Crystal  System  Theory  Remark  Result
clean Mo(110)  C atom (bonded to O and 3 C; C-O 1.42 Å, C-C 1.53 Å) of intact adsorbed Hf(OtBu)4, at a coverage of 0.65/nm²  r2SCAN ΔSCF on r2SCAN+rVV10 geometries  not checked against measurements  initial-state part of the C 1s shift (relative to C bonded to O and 3 C in gaseous Hf(OtBu)4, after adding the adsorbate-free surface's work function) 1.33 eV
hydroxylated α-cristobalite SiO2(101) (single silanols, 4.9 OH/nm²)  C atom (in CHCuO2; bonded to H, 2 O and Cu) of the adsorbed product of the step O-Cu(hfac)* + HCOOH → O-Cu(O2CH)* + Hhfac (earlier: Cu(hfac)2 binds at O-H and loses hfac as Hhfac), at a coverage of 0.61/nm²  r2SCAN ΔSCF on r2SCAN+rVV10 geometries  not checked against measurements; the product may have lower forms  ΔEB^IS(C 1s) with respect to C bound to H and 2 O in gaseous HCOOH 0.33 eV
bare GaAs(110)  C atom (bonded to O and 2 C) of intact adsorbed hexafluoroacetylacetone (enol), coverage 0.74 per nm²  r2SCAN ΔSCF on r2SCAN+rVV10 geometries  not checked against measurements  initial-state part of the C 1s shift (relative to C bonded to O and 2 C in gaseous Hhfac, 1.23, 1.43 and 1.54 Å from its heavy neighbours) -1.39 eV
non-crystalline HfO2 carrying 6.7 fluorine atoms per nm² of surface  C atom (bonded to H and 2 O) of intact adsorbed HCOOH, at a coverage of 0.84/nm²  r2SCAN ΔSCF on r2SCAN+rVV10 geometries  not checked against measurements; one small patch, and a learned potential made the glass; the surface is metastable, as it has a lower form; at best metastable, as a reacted form is lower; a bond of the surface opens  ΔEB^IS(C 1s) with respect to C bound to H and 2 O in gaseous HCOOH 1.64 eV
nitrided SiO2 on the polar faces of 4H-SiC  C atom (bonded to 2 H at 1.08 to 1.10 Å and 2 Si at 1.94 to 1.98 Å; bonded to the added H; 0.7 Å into the amorphous SiO2 from the interface at the Si face (0001) of 4H-SiC) at interstitial H (charge 0; spin moment 1 μB; 1.1 Å into the amorphous SiO2 from the interface at the Si face (0001) of 4H-SiC) in a stack  PBEsol ΔSCF on HSE06 geometries  atoms' shifts narrowly missed their lab check; one small model of the interface; includes this model's interface dipole  initial-state contribution to the C 1s core-level shift relative to the mean line position inside defect-free 4H-SiC -0.28 eV; final-state (FS) part of the carbon 1s photoemission line shift from the interior average of the 4H-SiC in the absence of the defect 0.31 eV